Crystal & Case & Method & Remark & Result \\
\hline
CH$_2$CHCH(CH$_2$)O/Mo(110) & - & optB88-vdW//rev-vdW-DF2 & the same calculation in rev-vdW-DF2 missed its lab check & formation energy (against CH4(g), H2O(g) and H2(g)) 1.99 eV \\
nitrogen incorporated in place of oxygen in an amorphous In-Zn-O network (In-to-Zn ratio of 1 to 1) & fourfold O site in the pristine host with Zn at 1.97 Å and In at 2.17, 2.17 and 2.22 Å, E$_F$ = E$_C$, ½N$_2$ and ½O$_2$ as references & DFT-r2SCAN & a learned potential made the glass; not checked against measurements, and a related check on crystals missed; a single hole may be bound too weakly; one site in one model & formation energy (charge 0) 4.97 eV \\
nitrogen incorporated in place of oxygen in an amorphous Ga-Zn-O network (Ga-to-Zn ratio of 1 to 1) & fourfold O site in the pristine host with Ga at 1.89 Å and Zn at 1.94, 1.97 and 2.05 Å, E$_F$ = E$_C$, ½N$_2$ and ½O$_2$ as references & HISS & a learned potential made the glass; not checked against measurements, and a related check on crystals missed; a single hole may be bound too weakly; one site in one model & formation energy (charge 0) 4.94 eV \\
nitrogen incorporated in place of oxygen in an amorphous In-Zn-O network (In-to-Zn ratio of 5 to 1) & at an O site originally bonded to Zn at 2.04 Å, In at 2.27 Å, In at 2.32 Å, In at 2.43 Å, In at 2.53 Å, Fermi level at the conduction band minimum, against ½N2 and ½O2 & DFT-HSE06 & a learned potential made the glass; not checked against measurements, and a related check on crystals missed; a single hole may be bound too weakly; one site in one model & formation energy (charge 0) 4.54 eV \\
N on O's site in amorphous In-Ga-Zn oxide (In:Ga:Zn = 10:1:1) & at an O site originally bonded to Ga at 1.83 Å, Zn at 1.94 Å, In at 2.13 Å, Fermi level at the conduction band minimum, against ½N2 and ½O2 & HISS & a learned potential made the glass; not checked against measurements, and a related check on crystals missed; a single hole may be bound too weakly; one site in one model; may include the glass's own relaxation & formation energy (charge 0) 4.71 eV \\
BCl2 adsorbed on W(110) & - & RPBE//rev-vdW-DF2 & the same calculation in rev-vdW-DF2 missed its lab check; some starts fell apart, so it may be short-lived & formation energy (against HCl(g), BH3(g) and H2(g)) -2.36 eV \\
fluorine incorporated in place of oxygen in an amorphous In-Zn-O network (In-to-Zn ratio of 1 to 5) & mean over 3 sites with 4 Zn around the defect's anion, Fermi level at the conduction band minimum, against ½F2 and ½O2 & DFT-HSE06 & a learned potential made the glass; not checked against measurements & formation energy (charge +1) -1.07 eV \\
interstitial oxygen in amorphous indium gallium zinc oxide (In:Ga:Zn = 1:3:6) & at a site where it rests at charge 0 as a peroxide ion, with O bonded to Ga at 1.92 Å, Zn at 2.02 Å, and O bonded to Zn at 2.05 Å, Zn at 2.06 Å, In at 2.65 Å, Fermi level at the conduction band minimum, against ½O2 & HISS & a learned potential made the glass; not checked against measurements, and a related check on crystals missed; a single hole may be bound too weakly; one site in one model & formation energy (charge -1) -0.02 eV \\
CH$_3$CNHCH$_2$/Rh(111) & - & RPBE//rev-vdW-DF2 & the same calculation in rev-vdW-DF2 missed its lab check & formation energy (against CH4(g), NH3(g) and H2(g)) 3.88 eV \\
RhHCl$_2$ on the Al/Rh-terminated (110) surface of RhAl & - & RPBE//rev-vdW-DF2 & the same calculation in rev-vdW-DF2 missed its lab check & formation energy (against Rh(s), HCl(g) and H2(g)) -0.94 eV \\
CHCHCHC adsorbed on Si/Ti-terminated C54-TiSi2(131) (axes a < b < c) & - & rev-vdW-DF2 & this method missed its lab check & formation energy (against CH4(g) and H2(g)) 3.51 eV \\
H interstitial near the amorphous Al$_2$O$_3$/amorphous InGaZn$_4$O$_7$ interface & host a-Al$_2$O$_3$, depth from interface 2: 1.5 Å, bonded neighbors: 1 O at q = +1, 2 Al at q = -1, Fermi level: VBM of a-InGaZn$_4$O$_7$, reservoir: H$_2$ molecules & DFT-HSE06 & one site in one model; not checked against measurements & formation energy (charge 0) 2.33 eV; formation energy (charge -1) 3.84 eV \\
CH$_2$C(CH$_2$)CHO/Ru(10$\bar{1}$1) & - & rev-vdW-DF2 & this method missed its lab check & formation energy (against CH4(g), H2O(g) and H2(g)) 2.48 eV \\
Co(CH$_3$NC(CH$_2$)NCH$_3$) on the Si-terminated CoSi$_2$(111) surface & - & RPBE//rev-vdW-DF2 & the same calculation in rev-vdW-DF2 missed its lab check & formation energy (against Co(s), CH4(g), NH3(g) and H2(g)) 5.80 eV \\
cyclic C(CHCH)CCCHCH adsorbed on Si-terminated NiSi$_2$(111) & - & optB88-vdW//rev-vdW-DF2 & the same calculation in rev-vdW-DF2 missed its lab check & formation energy (against CH4(g) and H2(g)) 8.58 eV \\
interstitial H near the interface of Hf$_{0.5}$Zr$_{0.5}$O$_2$/SiO$_2$ on Si(001) & 2.0 Å into the amorphous Hf0.5Zr0.5O2 from interface 3, the second interface of SiO2 with Hf0.5Zr0.5O2, bonded to 1 O at charge +1, bonded to 1 Hf + 1 Zr at charge -1, Fermi level at the VBM of Si, against H2 molecules & HISS & one site in one model; not checked against measurements & formation energy (charge +1) -0.25 eV \\
Cl on O's site in amorphous In-Ga-Zn oxide (In:Ga:Zn = 2:1:1) & at an O site originally bonded to Zn at 1.94 Å, In at 2.12 Å, In at 2.14 Å, In at 2.19 Å, Fermi level at the conduction band minimum, against ½Cl2 and ½O2 & DFT-r2SCAN & a learned potential made the glass; not checked against measurements; one site in one model; includes a lasting rearrangement of the glass & formation energy (charge +1) 1.67 eV \\
interstitial oxygen in amorphous indium gallium zinc oxide (In:Ga:Zn = 2:3:1) & mean across sites, E$_F$ at CBM, reservoir ½O$_2$ & DFT-HSE06 & a learned potential made the glass; not checked against measurements, and a related check on crystals missed & formation energy (charge 0) 1.01 eV; formation energy (charge -2) -1.18 eV \\
CH$_3$CH$_2$C on Si-terminated TiSi(210) (b < c < a setting) & - & r2SCAN+rVV10//rev-vdW-DF2 & the same calculation in rev-vdW-DF2 missed its lab check & formation energy (against CH4(g) and H2(g)) 2.47 eV \\
cyclo[CCHCHCHCHCH] adsorbed on Si-terminated tetragonal MoSi2(112) precovered with 16.9 Si per nm² & 1.24 nm² cell & RPBE//rev-vdW-DF2 & the same calculation in rev-vdW-DF2 missed its lab check on clean surfaces; the surface itself rearranges; the layer rearranges into a lower form than its reference; the layer has a lower arrangement that the search missed & formation energy (against CH4(g) and H2(g)) 7.01 eV; change in adsorption energy from the clean surface (positive if weaker) 0.14 eV \\
CNH2 adsorbed on Al-terminated RuAl(100) & - & rev-vdW-DF2 & this method missed its lab check & formation energy (against CH4(g), NH3(g) and H2(g)) 2.22 eV \\
Ti(NH3)Br adsorbed on N/Ti-terminated TiN(100) & - & r2SCAN+rVV10//rev-vdW-DF2 & the same calculation in rev-vdW-DF2 missed its lab check & formation energy (against Ti(s), HBr(g), NH3(g) and H2(g)) -2.19 eV \\
single water molecule introduced into a-Ga$_2$O$_3$ (remaining whole or reacting to form two -OH groups) & at a site beside a void where it rests at charge 0 as two hydroxyls, with O bonded to Ga at 1.92 Å, Ga at 1.94 Å, and O bonded to Ga at 1.88 Å, Ga at 1.95 Å, Fermi level at the conduction band minimum, against water vapour & DFT-r2SCAN & a learned potential made the glass; not checked against measurements, and a related check on crystals missed; without dispersion; one site in one model & formation energy (charge 0) -0.53 eV \\
SiHCl/Ir(111) & - & RPBE//rev-vdW-DF2 & the same calculation in rev-vdW-DF2 missed its lab check & formation energy (against SiH4(g), HCl(g) and H2(g)) -1.99 eV \\
near-interface oxygen vacancy in a-Al$_2$O$_3$/a-InGa$_3$Zn$_2$O$_8$ & distance to interface 2 = 0.8 Å, in a-InGa$_3$Zn$_2$O$_8$, neighbors 1 × Al, 2 × Ga, E$_F$ − E$_{VBM}$(a-InGa$_3$Zn$_2$O$_8$) = 0, μ from the O$_2$ molecule & DFT-r2SCAN & one site in one model; not checked against measurements & formation energy (charge 0) 5.19 eV \\
Cp adsorbed on Ni/Si-terminated NiSi(111) precovered with 13.0 Si per nm² & 1.16 nm² cell & r2SCAN+rVV10//rev-vdW-DF2 & the same calculation in rev-vdW-DF2 missed its lab check on clean surfaces & formation energy (against CH4(g) and H2(g)) 5.88 eV; change in adsorption energy from the clean surface (positive if weaker) 1.13 eV \\
O-site F dopant in amorphous InGaZnO (In/Ga/Zn = 1/1/4) & O site, host d(O–Zn) = 1.91, 1.95, 1.96 Å and d(O–In) = 2.18 Å, E$_F$ = E$_{CBM}$, μ = ½E(F$_2$) and ½E(O$_2$) & DD-PBE0 & a learned potential made the glass; not checked against measurements; one site in one model & formation energy (charge +1) -0.56 eV \\
BO on the Al/Sc-terminated (111) surface of Al$_3$Sc & - & RPBE//rev-vdW-DF2 & the same calculation in rev-vdW-DF2 missed its lab check & formation energy (against BH3(g), H2O(g) and H2(g)) -1.17 eV \\
chlorine incorporated in place of oxygen in an amorphous In-Zn-O network (In-to-Zn ratio of 2 to 1) & averaged over sites, Fermi level at E$_C$, chemical potentials from ½Cl$_2$ and ½O$_2$ & HISS & a learned potential made the glass; not checked against measurements; some sites trap no further electrons & formation energy (charge +1) 1.37 eV \\
interstitial O in amorphous In-Ga oxide (In:Ga = 1:2) & at a site where it rests at charge 0 as a peroxide ion, with O bonded to Ga at 1.82 Å, and O bonded to Ga at 1.81 Å, Ga at 2.22 Å, Fermi level at the conduction band minimum, against ½O2 & DFT-HSE06 & a learned potential made the glass; not checked against measurements, and a related check on crystals missed; one site in one model; includes a lasting rearrangement of the glass & formation energy (charge -2) -1.75 eV \\
Ru(tmm)(CO)2 adsorbed on Ru/Si-terminated CsCl-type RuSi(110) & tmm: trimethylenemethane & r2SCAN+rVV10//rev-vdW-DF2 & the same calculation in rev-vdW-DF2 missed its lab check & formation energy (against Ru(s), CH4(g), H2O(g) and H2(g)) 7.25 eV \\
Rh(CH$_2$CHCH$_2$)(CH$_2$CHCH) on Si-terminated RhSi(011) in the MnP structure, indexed with b < a < c & - & rev-vdW-DF2 & this method missed its lab check; some starts fell apart, so it may be short-lived & formation energy (against Rh(s), CH4(g) and H2(g)) 4.91 eV \\